Computed values

| Formula | Symmetry | System | Theory | Density of states within about 0.4 eV of the Fermi energy [states/eV per atom] |
|---|---|---|---|---|
| ordered W$_{0.75}$Mo$_{0.25}$B$_{2}$ | P3m1, trigonal | +1.6% [0001] uniaxial strain | GGA-PBEsol | 0.300 |